According to r²SCAN ΔSCF on r²SCAN+rVV10 geometries, a surface O atom (bonded to H and Si, and to Hf of the adsorbate; donating an H bond to O; 0.2 Å above the adsorbate-free surface's top heavy atom) beside intact adsorbed HfI4 on α-SiO2(0001) (quartz) with 9.7 geminal Si–OH groups per nm² (adsorbed at an areal density of 0.70/nm²) (remark: its lab check passed, but had no case like this) has a core-level O 1s binding energy (from the vacuum level of the adsorbate-free surface, calibrated to one measured line) of 538.81 eV, a core-level O 1s binding-energy shift (relative to the substrate's own line) of 0.80 eV, an initial-state part of the O 1s shift (relative to the substrate's own line) of 1.06 eV and a final-state (screening) part of the O 1s shift (relative to the substrate's own line) of -0.26 eV. At the PBEsol ΔSCF on r²SCAN+rVV10 geometries level, a surface O atom (bonded to O and 3 Hf; 4.6 Å below the adsorbate-free surface's top heavy atom; one of 2 alike) beside reacted ClF3 (split into ClF (with no bond to the surface) and 2 × F (on Hf)) on am-HfO2 with a surface OH concentration of 6.7 per nm² (adsorbed at an areal density of 0.84/nm²) (remark: its lab check passed, but had no case like this; one small patch, and a learned potential made the glass; other products may be lower; less sure, as electrons probably drifted into a level that the hole pulls down) shows a core-level O 1s binding energy (from the vacuum level of the adsorbate-free surface, calibrated to one measured line) of 536.74 eV and a core-level O 1s binding-energy shift (relative to the substrate's own line) of 2.23 eV.